wurtzite GaN [P63mc], Al dopant on a Ga site paired with a F dopant on a N site, charge state 0 by r²SCAN -> net Bader charge of one gallium atom located 3.8 Å from the centre of the defect 1.61 e, net Bader charge of one nitrogen atom located 3.9 Å from the centre of the defect -1.61 e, net Bader charge of one nitrogen atom located 4.4 Å from the centre of the defect -1.60 e, net Bader charge of one nitrogen atom located 4.6 Å from the centre of the defect -1.61 e, net Bader charge of one nitrogen atom located 4.7 Å from the centre of the defect -1.61 e
3C-GaP, Ir dopant on a Ga site, charge +2, atom: Ga with 4 P at 2.35 to 2.43 Å, 3.9 Å from the defect by r²SCAN -> ground-state Bader charge of Ga 0.78 e, shift in the QTAIM atomic charge of Ga from its value in the defect-free crystal -0.02 e
clean (010) surface of β-Ga2O3, surface Ga atom (bonded to 3 O, and to Zn of the adsorbate; 0.1 Å below the adsorbate-free surface's top heavy atom) beside reacted ZnEt2 (split into C2H5Zn (on Ga and O) and C2H5 (on Ga)), adsorbate coverage of 0.73 per nm² by r2SCAN on r2SCAN+rVV10 geometries (remark: the surface is metastable, as it has a lower form; other products may be lower) -> ground-state Bader charge of Ga 1.75 e, final-state partial charge on Ga from Bader analysis, including the charge of the core hole 2.04 e